Ni3SiO6 (R3, no. 146); r²SCAN+U, by a search for non-collinear orders; net magnetic moment (non-collinear calculation): 4.00 μB per formula unit